compound & symmetry & case & theory & theoretical lowest direct bandgap [eV] \\
\hline
Mg4SnGeO8 & P3m1 & - & r²SCAN50 & 7.833 \\
ScInS2 & R3m & -2.4% biaxial strain in the (0001) plane & r2SCAN & 1.651 \\